Simulation summary

monoclinic Sr4Al2O8 (P21/c, no. 14) by DFT-r2SCAN → energy of formation -2.87 eV/atom
orthorhombic Co2MnLu2 (Immm, no. 71) by DFT-r2SCAN → shear modulus 39 GPa, Young's modulus 103 GPa
orthorhombic IrW5Ta6 (Immm, no. 71) by r2SCAN+rVV10 → net moment 0.00 μB/atom
tetragonal MnCa2Si2O7 (P-421m, no. 113) by DFT-HSE06 → volume 13.3 Å³/atom
triclinic In8Bi7LaO24 (P1, no. 1) by r2SCANh → energy of formation -1.67 eV/atom
monoclinic Y2Si4CN6 (P21/c, no. 14), boron replacing silicon by r2SCAN, against HSE06's band edges → defect's deepest level, from the nearer band edge 1.73 eV, dopant acceptor level above the valence-band top 1.73 eV
CdIn2Te4 (R-3m), (0001) surface by r2SCAN+rVV10 → surface energy 0.18 J/m2
orthorhombic V2B3 (Cmcm, no. 63) by DFT-r2SCAN → shear modulus 254 GPa, Young's modulus 591 GPa